Within HSE06, η-Ti3N2 (R-3m) is found to have a single-crystal elastic constant C33 of 483.1 GPa, a single-crystal elastic constant C44 of 137.9 GPa, a νH of 0.223, a polycrystalline longitudinal sound velocity of 9.327 km/s, a S-wave velocity of the polycrystalline material of 5.571 km/s and a θD from the mean sound velocity of 826.5 K.
CdHg₃S₂Te₂ (#160) was studied in Stillinger-Weber (force field), where its single-crystal elastic constant C44 equals 17.66 GPa, its νH equals 0.341, its polycrystalline longitudinal sound velocity equals 3.204 km/s, its S-wave velocity of the polycrystalline material equals 1.574 km/s and its θD from the mean sound velocity equals 171.1 K.